{"compound": "gas-phase reaction AlF → Al + F", "method": "rev-vdW-DF2//PBE0-D3(BJ)", "remark": "not checked against measurements", "molar reaction enthalpy at 298 K [kJ/mol]": 690.3}
{"compound": "gas-phase reaction Si(CH3)3(N(CH3)2) + Si(NH2)4 → Si(CH3)3(NH2) + Si(NH2)3(N(CH3)2)", "system": "second reactant: a molecular model of an amino group; surface modeled: silicon nitride", "method": "ωB97M-V//ωB97X-D3(BJ)", "remark": "not checked against measurements", "ΔH of reaction at 298 K [kJ/mol]": 2.8, "Gibbs free energy change for the reaction at 100 °C and 1 bar [kJ/mol]": -2.9, "Gibbs free energy change for the reaction at 200 °C and 1 bar [kJ/mol]": -4.5, "Gibbs free energy change for the reaction at 300 °C and 1 bar [kJ/mol]": -6.0, "Gibbs free energy change for the reaction at 400 °C and 1 bar [kJ/mol]": -7.6}
{"compound": "gas-phase oxidative addition Rh(MeCp) + SiH2Cl2 → RhH(SiHCl2)(MeCp)", "method": "r2SCAN-D4//ωB97X-D3(BJ)", "remark": "the same calculation in ωB97M-V missed its lab check on transition metals' reaction enthalpies", "ΔH of reaction at 298 K [kJ/mol]": -257.6}
{"compound": "reaction of RhF₆ with HI to form RhF₅I and HF in the gas phase", "method": "r2SCAN-D4//ωB97X-D3(BJ)", "remark": "the same calculation in ωB97M-V missed its lab check on transition metals' reaction enthalpies; spin-contaminated; a ground state's spin is unsure", "ΔH of reaction at 298 K [kJ/mol]": -81.8}